Calculated properties

When V4GeC2S in P-6m2 is calculated with r2SCAN, the bulk modulus is 199 GPa.
We ran r2SCAN on Nd3MnAlS7 in P63 and found that its bulk modulus is 62 GPa.